DFT results

Q: What does r²SCAN+rVV10 give for an F atom (bonded to C; one of 3 alike) of intact adsorbed CF3COOH on p(2×2) asymmetric-dimer reconstruction of clean Si(100) (coverage = 0.85/nm2) (remark: at best metastable, as a reacted form is lower)?
A: The F-C bond distance is 1.34 Å and the z coordinate relative to the highest non-hydrogen atom of the slab without adsorbate is 2.6 Å.

Q: What does r²SCAN+rVV10 give for an F atom (in CHF; bonded to C) of reacted CF2 (split into CHF (with H from the slab, on O) and F (on Hf)) on HfO₂(1̄11) (monoclinic, hydroxylated, 2.3 terminal OH nm⁻² + 2.3 bridging OH nm⁻²) (coverage = 0.76/nm2) (remark: other products may be lower)?
A: The F-C bond distance is 1.31 Å and the z coordinate relative to the highest non-hydrogen atom of the slab without adsorbate is 1.7 Å.

Q: What does r²SCAN+rVV10 give for an F atom (bonded to C; one of 6 alike) of intact adsorbed hexafluoroacetylacetone (enol) on TiN(111), with a full layer of O in the places of the next N, and H on one O in three (coverage 1.08 per nm²) (remark: an idealized termination; a bond of the surface opens)?
A: The F-C bond distance is 1.35 Å and the z coordinate relative to the highest non-hydrogen atom of the slab without adsorbate is 3.2 Å.

Q: What does r²SCAN+rVV10 give for an F atom (bonded to C) of intact adsorbed CF on Ru(0001) (clean surface) (coverage = 0.99/nm2)?
A: The F-C bond distance is 1.33 Å and the z coordinate relative to the highest non-hydrogen atom of the slab without adsorbate is 2.6 Å.